Computed values

| Formula | Functional | Remark | Result |
|---|---|---|---|
| amorphous Ga–Se (17 at.% Ga and 83 at.% Se) | r2SCAN+rVV10 | a learned potential made the glass | mass density (ρ) 4.444 g/cc; Young modulus 17.995 GPa; mean coordination number ⟨r⟩ 2.479; mean bond length 2.397 angstrom; formation energy relative to the pure elements -0.187 eV atom⁻¹ |
| amorphous Zr64Al17Hf14La5 oxynitride with 38% N | r2SCAN+rVV10 | a learned potential made the glass | mass density (ρ) 5.81 g/cc |
| amorphous ZnInZrOx (Zn:In:Zr = 46:34:20) | r2SCAN+rVV10 | a learned potential made the glass | mass density (ρ) 5.963 g/cc; Young modulus 96.224 GPa; average number of nearest neighbors per cation 5.012; mean bond length 2.079 angstrom; formation energy relative to the pure elements -2.138 eV atom⁻¹ |
| amorphous Co–Y–Fe–B (45 at.% Co, 18 at.% Y, 10 at.% Fe and 27 at.% B) | r²SCAN | a learned potential made the glass | mass density (ρ) 6.70 g/cc |
| amorphous Ge–Te–Se (22 at.% Ge, 38 at.% Te and 40 at.% Se) | r2SCAN+rVV10 | a learned potential made the glass | mass density (ρ) 4.785 g/cc; Young modulus 16.493 GPa; mean coordination number ⟨r⟩ 2.477; mean bond length 2.518 angstrom; formation energy relative to the pure elements -0.073 eV atom⁻¹ |
| amorphous Ti–Mg–Cu–N (28 at.% Ti, 23 at.% Mg, 21 at.% Cu and 28 at.% N) | r²SCAN | a learned potential made the glass; the alloy has partly unmixed; some cells are partly ordered | mass density (ρ) 4.50 g/cc |
| amorphous PbO-Bi2O3-Al2O3-SiO2 (20.3 mol% PbO, 5.2 mol% Bi2O3 and 4.9 mol% Al2O3, balance SiO2) | r2SCAN+rVV10 | a learned potential made the glass | mass density (ρ) 4.27 g/cc |
| amorphous indium gallium zinc oxide (In0.74Ga0.14Zn0.12O1.44) | r2SCAN+rVV10 | a learned potential made the glass | mass density (ρ) 6.549 g/cc; Young modulus 105.126 GPa; average number of nearest neighbors per cation 5.268; mean bond length 2.113 angstrom; formation energy relative to the pure elements -1.779 eV atom⁻¹ |
| amorphous Si-O-N (N/(N+O) = 0.59) | r2SCAN+rVV10 | a learned potential made the glass | mass density (ρ) 2.79 g/cc |
| amorphous Si-Al-O-N (cation ratio Si:Al = 95:5, N/(N+O) = 0.24) | r2SCAN+rVV10 | a learned potential made the glass | mass density (ρ) 2.504 g/cc; Young modulus 104.864 GPa; average number of nearest neighbors per cation 3.982; mean bond length 1.664 angstrom; formation energy relative to the pure elements -2.417 eV atom⁻¹ |
| amorphous AlHfTiOx (Al:Hf:Ti = 48:33:19) | r2SCAN+rVV10 | a learned potential made the glass | mass density (ρ) 5.70 g/cc |
| amorphous Fe52B25Co15C8 | r²SCAN | a learned potential made the glass | mass density (ρ) 7.264 g/cc; mean coordination number ⟨r⟩ 11.505; mean bond length 2.372 angstrom; formation energy relative to the pure elements 0.063 eV atom⁻¹ |